formula	symmetry	case	method	surface energy [J/m²]
YAlO3	#185	(11-20) surface	r²SCAN	0.86
ScTa4C4	#87	(100) surface	r²SCAN	2.51